DFT results

1. amorphous phase of In-Ga-Zn-O with 1:3:2 cation stoichiometry, O atom (bonded to 1 Ga and 2 Zn; 3.61 Å from the defect) at interstitial H (charge +1; as a hydroxyl; nearest metals Zn at 2.4 Å, Zn at 2.5 Å, Ga at 2.6 Å, Zn at 2.7 Å and In at 2.7 Å): LAK on r2SCAN geometries (remark: such values missed their lab check; a learned potential made the glass) quadrupole coupling C_Q of ¹⁷O 5.14 MHz
2. amorphous phase of In-Ga-Zn-O with 10:1:1 cation stoichiometry, O atom (bonded to 3 In at 2.01 to 2.14 Å), melt-quench model no. 4, without defects: HSE06 on r2SCAN geometries (remark: such values missed their lab check; a learned potential made the glass) quadrupole coupling C_Q of ¹⁷O 4.05 MHz